First-principles data

| Compound | Symmetry | Case | Functional | 300 K emission peak width (FWHM) for capture of a CBM electron by the -2 charge state [eV] |
|---|---|---|---|---|
| spinel ZnGa2O4 | Fd-3m | Ga vacancy | r2SCAN with HSE06 band edges | 0.64 |